First-principles data

* clean W(110), reaction [C4H9S]* + Hf(OtBu)4 → OtBu* + [C4H9S]Hf(OtBu)3 (Hf(OtBu)4 = tetrakis(tert-butoxo)hafnium) at a full inhibitor layer of butanethiol (bound by BuSH → C4H9S* + ½ H2; 6.1 per nm²), less one molecule per cell,, A = 1.48 nm², P = 10 Pa: transition-state theory on r2SCAN+rVV10 (remark: not checked against measurements; from a constrained structure, not a true saddle; the reference layer relaxed to a lower form; with estimated vibrations) log10 of the forward prefactor in s⁻¹ at 250 °C, with the adsorbed state as the initial state 9.7, log k (base 10, k in s⁻¹) for the surface reaction from the adsorbed state at 250 °C -72.4
* clean Ru(0001), reaction Ru(EtCp)(dmpd) → C14H19Ru* + H* (by C-H scission; Ru(EtCp)(dmpd) = (2,4-dimethylpentadienyl)(ethylcyclopentadienyl)ruthenium) at a full inhibitor layer of ethanol (bound by EtOH → C2H5O* + ½ H2; 5.7 per nm²), less one molecule per cell,, A = 1.57 nm², P = 10 Pa: transition-state theory on optB88-vdW//r2SCAN+rVV10 (remark: not checked against measurements; assumes that the H is carried off; the inhibitors move aside, over an unknown barrier; with estimated vibrations) log10 of the net rate per site in s⁻¹ at 150 °C, ignoring competing reactions -8.4, log10 of the net rate per site in s⁻¹ at 250 °C, ignoring competing reactions -7.0, log10 of the net rate per site in s⁻¹ at 350 °C, ignoring competing reactions -6.0
* (101) surface of α-cristobalite SiO2 at a coverage of 4.9 NH2 nm⁻², bis(cyclopentadienyl)ruthenium adsorbed, surface cell area 1.63 nm²: HSE06-D3(BJ)//r2SCAN+rVV10 (remark: not checked against measurements; the slab has a lower form; the surface is metastable, as it has a lower form) molecular adsorption energy (negative if bound) -0.85 eV
* bare TiN(100) slab, Mo(CO)6 adsorbed on a full inhibitor layer of methanesulfonic acid (bound by MeSO3H → CH3SO3* + ½ H2; 5.6 per nm²), less one molecule per cell,, surface cell area 1.78 nm²: transition-state theory on optB88-vdW//r2SCAN+rVV10 (remark: not checked against measurements; with estimated vibrations) activation energy for molecular desorption from the Arrhenius equation at 250 °C 0.88 eV, log10 of the molecular desorption rate constant in s⁻¹ at 150 °C 6.0, log10 of the molecular desorption rate constant in s⁻¹ at 250 °C 8.0, log10 of the molecular desorption rate constant in s⁻¹ at 350 °C 9.3
* clean Mo(110), reaction MoF6 → MoF4* + F* + F* at a full inhibitor layer of butylphosphonic acid (bound by BuPO3H2 → PC4H10O3* + ½ H2; 5.9 per nm²), less one molecule per cell,, A = 1.54 nm², P = 10 Pa: transition-state theory on rev-vdW-DF2//r2SCAN+rVV10 (remark: not checked against measurements; each molecule is taken to wait as the bound ion; from a constrained structure, not a true saddle; its electronic state is in doubt; other bonds change too; the adsorbed precursor is ionized, so this holds only at about one per cell; the reference layer relaxed to a lower form; the top may be a constrained point on the way into the layer; with estimated vibrations) log k (base 10, k in s⁻¹) for the surface reaction from the adsorbed state at 400 °C -11.9
* hydroxylated monoclinic ZrO2(-111), with 4.5 bridging OH per nm², carrying the product of Ru(dmbd)(CO)3 → Ru(dmbd)(CO)2* + CO, reaction Ru(dmbd)(CO)2* + H2 → Ru(dmbd)(CO)2(H2) (which leaves the surface), 1.33 nm² cell, gas at 10 Pa: transition-state theory on HSE06-D3(BJ)//r2SCAN+rVV10 (remark: not checked against measurements) Arrhenius E_a of the reaction from the adsorbed state at 250 °C 0.80 eV, log k (base 10, k in s⁻¹) for the surface reaction from the adsorbed state at 250 °C 6.0, log10 of the reverse rate constant in s⁻¹ at 250 °C 8.9, E_A (Arrhenius) for volatile product desorption at 250 °C 0.66 eV, log10 of the rate coefficient for desorption of the gaseous product in s⁻¹ at 250 °C 11.4, log10 of the fraction of impinging molecules that react at 250 °C -6.8
* clean Cu(111), reaction C4H7O2* + H2O → nPrCOOH + OH* at a full inhibitor layer of butanoic acid (bound by nPrCOOH → C4H7O2* + ½ H2; 6.1 per nm²), A = 1.48 nm², P = 10 Pa: transition-state theory on rev-vdW-DF2//r2SCAN+rVV10 (remark: r2SCAN+rVV10 missed its lab check on layers' densities and losses; a higher saddle may lie on the way; a lower path may exist; includes a rearrangement of the surface; may be too slow, as its settled product isn't used) Arrhenius E_a of the reaction from the adsorbed state at 250 °C 1.02 eV, log k (base 10, k in s⁻¹) for the surface reaction from the adsorbed state at 250 °C 3.7
* hydroxylated m-HfO2(-111) (2.3 terminal OH/nm², 2.3 bridging OH/nm²), reaction O-[C3H9Si]* + HfCl4 → O-HfCl3* + [C3H9Si]Cl at a full inhibitor layer of (dimethylamino)trimethylsilane (bound by SiMe3(NMe2) + H* → SiC3H9* + C2H7N; 3.1 per nm²), less one molecule per cell,, surface cell area 1.31 nm²: rev-vdW-DF2//r2SCAN+rVV10 (remark: not checked against measurements; the reference layer relaxed to a lower form) transition-state level, with the zero of energy at the separated reactants -0.68 eV, E_a from the adsorbed state 1.29 eV, final-state energy with products adsorbed, relative to reactants at infinite separation -1.42 eV, ΔE_r for non-interacting reactants going to non-interacting products -1.04 eV